When orthorhombic ZrPdSi [Pnma, No. 62] (r2SCAN-optimized geometry with lattice parameters b < a < c) is calculated with r²SCAN+SOC + Boltzmann transport with a constant mean free path (remark: not checked against measurements; its Fermi surface is small, so slight doping could change this greatly), the transverse orbital magnetoresistance Δρ/ρ (averaged over three axes, with field times mean free path at 100 T nm) is 6.4 %, the transverse orbital magnetoresistance Δρ/ρ (averaged over three axes, with field times mean free path at 1000 T nm) is 160 %, the longitudinal orbital magnetoresistance Δρ/ρ (averaged over three axes, with field times mean free path at 100 T nm) is 0.80 % and the longitudinal orbital magnetoresistance Δρ/ρ (averaged over three axes, with field times mean free path at 1000 T nm) is 8.8 %. When tetragonal Ca5Ge3 [I4/mcm, No. 140] (cell and coordinates from the r²SCAN meta-GGA) is calculated with r²SCAN+SOC + Boltzmann transport with a constant mean free path (remark: not checked against measurements; the structure isn't fully relaxed; its Fermi surface is small, so slight doping could change this greatly), the transverse orbital magnetoresistance Δρ/ρ (averaged over three axes, with field times mean free path at 100 T nm) is 2.3 %, the transverse orbital magnetoresistance Δρ/ρ (averaged over three axes, with field times mean free path at 1000 T nm) is 110 %, the longitudinal orbital magnetoresistance Δρ/ρ (averaged over three axes, with field times mean free path at 100 T nm) is 0.46 % and the longitudinal orbital magnetoresistance Δρ/ρ (averaged over three axes, with field times mean free path at 1000 T nm) is 6.7 %. We ran r²SCAN+SOC + Boltzmann transport with a constant mean free path on B2 LaTl (cell and coordinates from the r²SCAN meta-GGA) (remark: not checked against measurements) and found that its transverse orbital magnetoresistance Δρ/ρ (averaged over three axes, with field times mean free path at 100 T nm) is 0.68 %, its transverse orbital magnetoresistance Δρ/ρ (averaged over three axes, with field times mean free path at 1000 T nm) is 26 %, its longitudinal orbital magnetoresistance Δρ/ρ (averaged over three axes, with field times mean free path at 100 T nm) is 0.24 % and its longitudinal orbital magnetoresistance Δρ/ρ (averaged over three axes, with field times mean free path at 1000 T nm) is 5.4 %. We ran PBEsol + Boltzmann transport with a constant mean free path on TaNiB2 [Pnma] (r2SCAN structure, axes b < a < c) (remark: not checked against measurements) and found that its transverse orbital magnetoresistance Δρ/ρ (averaged over three axes, with field times mean free path at 100 T nm) is 1.9 %, its transverse orbital magnetoresistance Δρ/ρ (averaged over three axes, with field times mean free path at 1000 T nm) is 39 %, its longitudinal orbital magnetoresistance Δρ/ρ (averaged over three axes, with field times mean free path at 100 T nm) is 0.68 % and its longitudinal orbital magnetoresistance Δρ/ρ (averaged over three axes, with field times mean free path at 1000 T nm) is 14 %.